We ran r²SCAN on Li2SrGeS4 in I-42m (remark: signs depend on the cell's orientation) and found that its d14 is -1.9 pC/N and its d36 is -15.9 pC/N.

When monoclinic Al3AsTe3 in Cm, #8 is calculated with r2SCAN+rVV10 and r2SCAN (remark: signs depend on the cell's orientation), the d31 is 0.7 pC/N, the d32 is 1.0 pC/N, the d33 is -0.2 pC/N and the d35 is -1.7 pC/N.

When monoclinic magnesium zinc sulfide Mg2ZnS3 in Cc, #9 is calculated with r²SCAN (remark: signs depend on the cell's orientation), the d31 is 2.1 pC/N, the d32 is 2.2 pC/N, the d33 is -4.2 pC/N and the d35 is -0.4 pC/N.

We ran r²SCAN on triclinic copper zinc indium sulfide CuZn3InS5 in P1, #1 (remark: signs depend on the cell's orientation) and found that its d11 is 2.7 pC/N, its d12 is -1.7 pC/N, its d13 is -1.7 pC/N, its d14 is 0.0 pC/N, its d15 is 0.2 pC/N and its d16 is -0.1 pC/N.

We ran r2SCAN and HSE06 on BaCu2V2O8 in I-42d (remark: signs depend on the cell's orientation) and found that its d14 is 1.0 pC/N and its d36 is -17.4 pC/N.

When orthorhombic LaBSe3 in Pna21, #33 is calculated with r²SCAN (remark: signs depend on the cell's orientation), the d15 is -10.2 pC/N, the d24 is -3.7 pC/N, the d31 is -5.9 pC/N, the d32 is -0.3 pC/N and the d33 is 3.9 pC/N.

We ran r²SCAN on cubic RbMgBO3 in P213, #198 (remark: signs depend on the cell's orientation) and found that its d14 is -0.4 pC/N.

When La3BeInS7 in P63 is calculated with r²SCAN (remark: signs depend on the cell's orientation), the d14 is -2.5 pC/N, the d15 is 5.5 pC/N, the d31 is 6.5 pC/N and the d33 is -23.5 pC/N.